DFT results

Zr$_{2}$Ni$_{3}$Al$_{5}$ (space group R3m)
functional: r2SCAN
shear modulus: 92 GPa
Young's modulus: 228 GPa

K$_{2}$P$_{2}$S$_{6}$ (space group Immm)
functional: r²SCAN+rVV10
shear modulus: 7 GPa
Young's modulus: 19 GPa